| Formula | Symmetry | Case | Theory | D(E) averaged from about 0.4 eV below to about 0.4 eV above EF [states/eV per atom] |
|---|---|---|---|---|
| Ni3GeS4 | I-42m | Sb substituting for Ni (site 1 of 2), 1 in 12 | LDA | 0.695 |